Computed values

Within HSE06 ΔSCF, an In atom (bonded to 4 O at 2.03 to 2.17 Å; 3.7 Å from the defect's centre; 0.5 Å into the amorphous InGaZnO4 from the interface) at an O vacancy with added N (charge +5; 3.5 Å into the amorphous InGaZnO4 from the interface) in a stack of a-Al2O3 on a-InGaZnO4 (remark: atoms' shifts narrowly missed their lab check; one small model of the interface; includes a wider rearrangement of the stack; an unsure alignment; atoms move off their sites; the defect has rebonded away from its first site) is found to have an In 3d core-level shift relative to the same atom in the defect-free structure of 1.07 eV.
An O atom (bonded to 1 Ga and 2 Zn; 3.15 Å from the defect) at an O vacancy (charge +2; the missing O was bonded to 2 Ga and 1 Zn; nearest metals Zn at 2.6 Å, Zn at 3.0 Å, Ga at 3.1 Å, Ga at 3.2 Å and Ga at 3.6 Å) in amorphous Ga-Zn oxide (Ga:Zn = 2:1) was studied in HSE06 on r2SCAN geometries (remark: such values missed their lab check; a learned potential made the glass), where its C_Q(¹⁷O) equals 6.02 MHz.
A Mg atom (in C5H5Mg; bonded to 5 C, and to 2 Si of the surface) of the adsorbed product of the step MgCp2 → Mg(C5H5)* + C5H5* on adsorbate-free Si(100) with buckled Si-Si dimers in a p(2×2) arrangement (adsorption density 0.85 nm⁻²) was studied in HSE06 ΔSCF on r2SCAN+rVV10 geometries (remark: its lab check passed, but had no case like this; its calibration, in a metal, may not carry over; the product may have lower forms), where its BE(Mg 2p3/2) relative to E_vac of the surface prior to adsorption (single-line experimental calibration) equals 55.21 eV.
The point defect Au_{i} in sellaite (magnesium fluoride) was studied in DD-RSH-CAM (remark: a further charge may be stable; a lower state may be missing; the carriers may be the host's own; a charge may not be stable; the guest may have taken a host atom's site; this method missed its lab check), where its q_max (stable charge states) equals 3 e.
an isolated Co adatom on Cu(100) whose top layer contains Ge at a fraction of 1/4 was studied in r2SCAN+rVV10 (remark: the adatom is metastable, as it's lower once it enters or rearranges the surface; the added element's arrangement is assumed), where its place-exchange energy with a surface atom equals -0.582 eV.
Within r2SCAN with semicore states, a Zn atom (bonded to 4 O at 1.93 to 2.02 Å) in amorphous Ga-Zn mixed oxide with a molar Ga-to-Zn ratio of 1:1 (quenched structure 7, no defects) (remark: such values missed their lab check; a learned potential made the glass) is found to have a QCC C_Q for Zn-67 of -18.8 MHz.
Within r2SCAN, an O atom (bonded to 2 In and 2 Ga; to 1 In and 2 Ga without the defect; 3.41 Å from the defect) at an O vacancy holding one H (charge -1; as H on metal; the missing O was bonded to 1 In, 2 Ga and 1 Zn; nearest metals Zn at 2.1 Å, In at 2.2 Å, Ga at 2.2 Å, Ga at 2.8 Å and Zn at 3.1 Å) in amorphous phase of In-Ga-Zn-O with 1:4:1 cation stoichiometry (remark: such values missed their lab check; a learned potential made the glass; it may ionize in a larger cell; metals trap two of the electrons, and in HSE06 such forms are almost never as stable as charge +1) is found to have a C_Q(¹⁷O) of 3.70 MHz and an electric-field-gradient (EFG) asymmetry η of 0.52.
An O atom (neighbours In at 2.17 Å (which has 6 O), In at 2.18 Å (4 O), In at 2.21 Å (6 O), In at 2.25 Å (5 O); 2.41 Å from the defect) at an O vacancy (charge 0; the missing O was bonded to 4 In; nearest metals In at 1.9 Å, In at 1.9 Å, In at 2.3 Å, In at 2.4 Å and In at 3.8 Å) in amorphous In-Zn mixed oxide with a molar In-to-Zn ratio of 5:1 was studied in HSE06 on r2SCAN geometries (remark: such values missed their lab check; a learned potential made the glass; it may ionize in a larger cell), where its C_Q(¹⁷O) equals 1.78 MHz and its electric-field-gradient (EFG) asymmetry η equals 0.58.
Within r2SCAN on HSE06 geometries, N on Ge's site next to a vacancy of Ge in diamond-cubic Ge (Fd-3m) (at the measured lattice, charge -2, spin 1/2, about Cs symmetry, nucleus: Ge with 4 Ge at 2.46 to 2.50 Å, 4.44 Å from the atom with the most spin, mean of 2 alike) (remark: probably depends on the cell's size; sensitive to the k-mesh; the isotropic part lacks core polarization) is found to have an isotropic ⁷³Ge hyperfine constant of -8.69 MHz and a ⁷³Ge anisotropic hf coupling A_aniso (A∥ = A_iso + 2A_aniso) of -0.95 MHz.
Within HSE06, the point defect Zn_{C} in C (carbon) (Fd-3m) (charge +1, spin 3/2, about Td symmetry, nucleus: C with 4 C at 1.54 to 1.55 Å, 2.54 Å from the atom with the most spin, mean of 12 alike) is found to have an A(¹³C) principal value (smallest in magnitude) of 1.08 MHz, an intermediate-magnitude principal value of the ¹³C hyperfine tensor of 2.05 MHz, an A(¹³C) principal value (largest in magnitude) of 2.27 MHz and a core-polarization contribution to the ¹³C isotropic hyperfine coupling constant of -0.54 MHz.
A Mo atom (bonded to 1 F at 2.19 Å and 5 S at 2.37 to 2.38 Å; bonded to the added F; 3.0 Å into the monolayer MoS2 from the other interface) at an S vacancy with added 2 F (charge +2; 1.2 Å into the monolayer MoS2 from the interface) in a stack of a-SiO2/ML-MoS2 was studied in HSE06 ΔSCF on HSE06+D3(BJ) geometries (remark: atoms' shifts narrowly missed their lab check; one small model of the interface), where its ΔBE Mo 3d vs. the mean reference line in pristine monolayer MoS2 equals 1.23 eV.
Within rev-vdW-DF2, the reaction MoCp2Cl2* + Al* → MoCp2Cl* + AlCl* on Mo(110) precovered with 14.3 Al per nm² (surface cell area 1.75 nm²) (remark: the barrier may be too high, as the path starts above the reactants' lowest state; a lower path, on which other bonds change too, may exist) is found to have a Mo-Cl bond length in the transition state (breaking bond) of 2.48 Å, a Cl-Al bond length in the transition state (forming bond) of 3.20 Å, an imaginary frequency of the transition state (magnitude, rigid slab) of 20 1/cm, a net charge on the adsorbate at the saddle point (Bader partitioning) of -1.65 e and a ZPE difference between transition state and initial state of -0.07 eV.
Within r2SCAN+rVV10, layered hexagonal ZnO doped with 8.33 cat% Be, held flat (in-plane cell vectors of the wurtzite phase's (0001) plane scaled by +1% biaxial strain, one special quasi-random Zn44Be4O48 cell) (remark: not checked against measurements) is found to have a ΔE relative to the wurtzite film of 202.1 meV per formula unit.
Within r2SCAN+rVV10, ZrCl4 on clean anatase TiO2(001) (not dissociated, surface concentration 0.78E14 cm-2) (remark: the real surface's reconstruction is left out; the surface is metastable, as it has a lower form; a bond of the surface opens) is found to have a sum of the net atomic Bader charges over the adsorbate of 0.02 e and a change in vacuum level on adsorption of 1.26 eV.
Within r2SCAN ΔSCF on HSE06 geometries, an O atom (bonded to 1 Ga at 1.97 Å and 2 Hf at 2.09 to 2.16 Å; 2.5 Å from the defect's centre; 0.6 Å into the amorphous HfO2 from the interface) at an O vacancy (charge 0; 0.5 Å into the amorphous In3GaZn2O8 from the interface) in a stack of a-HfO2 on a-In3GaZn2O8 (remark: atoms' shifts narrowly missed their lab check; one small model of the interface) is found to have an O 1s BE shift (reference: mean peak position inside the amorphous HfO2, defect absent) of 0.03 eV.
Within r2SCAN+rVV10, the reaction Si-O + H2S → Si-SH + H-O of one molecule with one Si-O bond in amorphous HfSiO4 network (one bond, 1.61 Å, low-TS and low-product site, attacked Si: 4 O, leaving O: 1 Si, 1 Hf, at 137° to the bond) (remark: barely checked against measurements; a learned potential made the glass; other bonds change too; probably about 0.2 eV too low, to judge by coupled cluster on molecules; the search is unsure in glasses with a metal; the highest of 2 saddles; includes the molecule's move from another atom, where it may react more easily; the attacked bond doesn't fully break; a higher saddle may lie on the way) is found to have an Ea (from the molecule's lowest state next to the bond) of 0.58 eV.
Within r2SCAN+rVV10, the short-circuited VN(111)/wz-Zn0.67Mg0.33O(0001)/VN(111) heterostructure with each electrode terminated by its N plane (thickness = 8 cation planes, lower-concentration cation in ordered zigzag chains, misfit strain applied to the rock-salt VN electrodes, abrupt interfaces and a single domain assumed) (remark: not checked against measurements) is found to have a lower principal value of the electrode's lattice-mismatch strain when fitted to the film (positive if stretched) of -3.2 % and a first principal strain ε1 of the electrode lattice-matched to the film (tension positive) of -3.2 %.
Within HSE06-D3(BJ)//r2SCAN+rVV10, the reaction La(dmae)2* + Cl* + Hdmae(g) → La(dmae)3* + HCl(g) (dmae = 2-dimethylaminoethoxide) at a top La atom (originally bonded to 8 Cl) on LaCl3(10-10) (1.96 nm² surface cell) (remark: not checked against measurements) is found to have an energy of reaction for ligand uptake of 0.57 eV.
Within r2SCAN, a Si dangling bond (backed by three N) with added H near the interface of Si3N4 on the polar faces of Al0.25Ga0.75N (1.0 Å into the amorphous Si3N4 from interface 2, the N face, (000-1), of Al0.25Ga0.75N against Si3N4) (remark: one site in one model; a lower structure may be missing; a form with H as a separate proton is probably lower; not checked against measurements) is found to have a binding energy of H referenced to interstitial H (5.7 Å into the amorphous Si3N4), Fermi energy at the VBM of Al0.25Ga0.75N, positive = bound of -2.61 eV.
Within r2SCAN+rVV10 with HSE06 band edges, the point defect Hf_{Cd} in CdTe (cadmium telluride) (best-case growth conditions for incorporation, μ_Hf = -0.87 eV and μ_Cd = 0 eV with the elemental standard states as zero) (remark: not checked against measurements) is found to have a formation energy in the +2 charge state with the Fermi level at the valence band maximum of -0.39 eV and a formation energy for EF in the middle of the band gap of 1.19 eV.
Within ωB97X-D3(BJ), the gas-phase ligand exchange Sb(N(CH3)2)3 + Zn(C2H5)2 → Sb(N(CH3)2)2(C2H5) + Zn(N(CH3)2)(C2H5) is found to have an entropy of activation at 298 K and 1 bar (singlet pathway, from separated reactants) of -222.7 J/(mol K) and a ZPE contribution to ΔH‡ relative to the separated reactants on the singlet surface of 6.2 kJ/mol.
An O atom (bonded to 1 In and 2 Ga; 3.07 Å from the defect) at an O vacancy (charge +2; the missing O was bonded to 3 In; nearest metals In at 2.2 Å, In at 2.4 Å, In at 2.7 Å, Ga at 2.8 Å and Zn at 3.3 Å) in amorphous phase of In-Ga-Zn-O with 2:3:1 cation stoichiometry was studied in r2SCAN (remark: such values missed their lab check; a learned potential made the glass), where its C_Q(¹⁷O) equals 6.23 MHz and its electric-field-gradient (EFG) asymmetry η equals 0.20.
Within r2SCAN molecular dynamics, one impact of a neutral 50 eV Ar atom on α-quartz SiO2(0001) with 9.7 geminal silanols per nm², after adding 2.8 HF per nm² (incident along the normal, on a line that passes 1.49 Å from H 2.4 Å above the top and 1.65 Å from O 1.6 Å above the top, slab at 0 K, depths below the host's highest atom, negative above it) (remark: the total energy wasn't well conserved; one trajectory, not a mean) is found to have a ΔE_pot at 0.8 fs of -0.03 eV, a ΔE_pot at 5 fs of -0.01 eV, a ΔE_pot at 9.2 fs of 0.32 eV, a ΔE_pot at 13.4 fs of 1.74 eV, a ΔE_pot at 17.6 fs of 4.15 eV and a ΔE_pot at 22 fs of 5.91 eV.
Within r2SCAN, Sc at the coincidence boundary between Cu (111) and Ru (0001) (most strongly compressed Cu site, area per solute 0.72 nm², surface cells matched 13:12, θ = 16.1°, ε(Ru) = -2.7% and -2.7%) (remark: not checked against measurements; an idealized interface, with no sites tried inside the Ru) is found to have a dopant or impurity segregation energy, bulk Cu substitutional site as zero (negative if trapped) of 0.03 eV.
BH2OC(CH3)(CHC(CH3)(O))/Ir(100) was studied in rev-vdW-DF2 (remark: this method missed its lab check on binding energies; a bond is so stretched that an adsorbate may be little more than its pieces; a lower, chelated state may have been missed; some starts fell apart, so it may be short-lived), where its adsorption Gibbs free energy ΔG_ads(T, p) at T = 200 °C and p = 10 Pa, harmonic approximation equals -0.95 eV, its adsorption Gibbs free energy ΔG_ads(T, p) at T = 300 °C and p = 10 Pa, harmonic approximation equals -0.64 eV and its adsorption Gibbs free energy ΔG_ads(T, p) at T = 400 °C and p = 10 Pa, harmonic approximation equals -0.34 eV.
Within HSE06, the point defect Ge_{In} in AlInP2 (P-4m2) (remark: a lower state may be missing; a charge may not be stable; this method missed its lab check) is found to have an E(−/0) - E_VBM of 2.17 eV and an E_CBM - E(−/0) of 0.09 eV.
The Fe_{Ga}–Zn_{Ga} pair in beta-gallium oxide (C2/m) (charge +2, spin 3, on the Ga site with 4 O at a mean 1.84 Å and the Ga site with 6 O at a mean 2.00 Å, about C1 symmetry, nucleus: O with 2 Ga at 1.82 to 1.96 Å and 1 Fe at 1.98 Å, 1.98 Å from the atom with the most spin) was studied in HSE06 (remark: the ground state is unsure), where its ¹⁷O isotropic hyperfine coupling constant equals -13.8 MHz, its electron–nuclear dipolar coupling constant T for ¹⁷O (A∥ = A_iso + 2T) equals -2.48 MHz, its CQ(¹⁷O) equals 4.90 MHz, its EFG asymmetry (Vxx − Vyy)/Vzz equals 0.60, its spin density integrated over the atom's Voronoi cell equals 0.165 electrons and its s-orbital spin population in the atom's PAW sphere equals 0.010 electrons.
Within HSE06, the Y_{Al}–Va_{N} pair in AlN (aluminum nitride) (charge -2, spin 1/2, about Cs symmetry, nucleus: N with 4 Al at 1.88 to 1.90 Å, 6.43 Å from the atom with the most spin, mean of 2 alike) is found to have a ¹⁴N A-tensor eigenvalue of smallest magnitude of 1.70 MHz, a nitrogen-14 hyperfine interaction tensor eigenvalue with the middle absolute value of 1.72 MHz, an A(¹⁴N) principal value (largest in magnitude) of 2.24 MHz and a core-polarization contribution to the ¹⁴N isotropic hyperfine coupling constant of -0.11 MHz.
an adlayer of cod on Al/Cu-terminated θ-CuAl2(101) (1.41 nm² cell, cod: 1,5-cyclooctadiene) was studied in optB88-vdW//rev-vdW-DF2 (remark: not checked against measurements), where its E_ads per adsorbate at 0.7 nm⁻² (average, negative = bound) equals -0.62 eV, its E_ads per adsorbate at 1.4 nm⁻² (average, negative = bound) equals -0.71 eV, its E_ads per adsorbate at 2.1 nm⁻² (average, negative = bound) equals -0.76 eV, its E_ads per adsorbate at 2.8 nm⁻² (average, negative = bound) equals -0.80 eV and its E_ads per adsorbate at 3.6 nm⁻² (average, negative = bound) equals -0.56 eV.
Within HSE06-D3(BJ) on r2SCAN+rVV10 geometries, an antiparallel bilayer of GaSe-type AlS on HfS2 in AbC CbbC stacking (atomic planes listed from the bottom, A/B/C for anions, layers strained to share one in-plane unit cell) (remark: not checked against measurements) is found to have an electrostatic potential of the top vacuum region relative to the bottom one of 79.6 mV.
Within r2SCAN+rVV10//rev-vdW-DF2, the reaction Ni(tmeda)Cl* → NiCl* + tmeda* on Al-terminated Ni2Al3(10-11) (tmeda: tetramethylethylenediamine) (remark: this method puts whole depositions too far uphill) is found to have a ΔrE for separately adsorbed species of 0.30 eV.
Within LDA on r2SCAN+rVV10 geometries, a shorted capacitor of polar (Pca21) HfO2 (111) between Ru(0001) electrodes (6 cation planes thick, hcp Ru strained to fit the film, abrupt single-domain model, polarization counted from cubic fluorite, with 1 O added for each outermost cation at its top interface, polarized toward the top interface) (remark: not checked against measurements; includes any change in the interface's reconstruction) is found to have an energy relative to the stoichiometric interface (O2 reference at 0 K, uncorrected) of -2.96 eV per O added.